DFT results

According to HSEsol, C15 ZrCo2 (Fd-3m) has a site-resolved spin magnetic moment of Zr of 0.38 μB and a site-resolved spin magnetic moment of Co of 2.00 μB.